Calculated properties

Compound  Case  Theory  Remark  Result
CHC(C)O* + O* → CC(C)O* + OH* on Ru(10-15)  -  harmonic transition-state theory on r²SCAN+rVV10//rev-vdW-DF2  the same calculation in rev-vdW-DF2 missed its lab check on barriers  log₁₀(k_1/s⁻¹), forward step, per site with θ = 1 for each adsorbed reactant, T = 200 °C -3.9; log₁₀(k_1/s⁻¹), forward step, per site with θ = 1 for each adsorbed reactant, T = 300 °C -0.9; log₁₀(k_1/s⁻¹), forward step, per site with θ = 1 for each adsorbed reactant, T = 400 °C 1.3; log10 of the reverse rate constant in s⁻¹ at 300 °C, per site at unit coverages 2.2
reaction Mo(N(CH3)2)4* → Mo(N(CH3)2)3* + N(CH3)2* on Mo(110) precovered with 3.4 N(CH3)2 per nm²  surface cell area 1.75 nm²  harmonic transition-state theory on RPBE//rev-vdW-DF2  may be too fast, as any rise to the separated fragments isn't counted; the reactant is unbound in this method, so this means little  log10 k_fwd (s⁻¹) at 200 °C 9.3; log10 k_fwd (s⁻¹) at 300 °C 9.9; log10 k_fwd (s⁻¹) at 400 °C 10.4
the reaction Rh(acac)(CO)2* → Rh(acac)(CO)* + CO* on Rh(111) precovered with 10.2 O per nm²  1.57 nm² cell, acac: acetylacetonate  harmonic transition-state theory on rev-vdW-DF2  this method missed its lab check on clean surfaces' barriers; DFT didn't follow the whole path; may be too fast, as any rise to the separated fragments isn't counted  log10 k_fwd (s⁻¹) at 200 °C 9.1; log10 k_fwd (s⁻¹) at 300 °C 9.7; log10 k_fwd (s⁻¹) at 400 °C 10.1
the reaction CF3C(O)O* → CF2C(O)O* + F* on Ir(111)  -  harmonic transition-state theory on RPBE//rev-vdW-DF2  the barrier may be too low, as DFT didn't follow the whole path  log10 k_fwd (s⁻¹) at 200 °C -5.6; log10 k_fwd (s⁻¹) at 300 °C -2.3; log10 k_fwd (s⁻¹) at 400 °C 0.0; log10 of the reverse rate constant in s⁻¹ at 300 °C, per site at unit coverages 5.4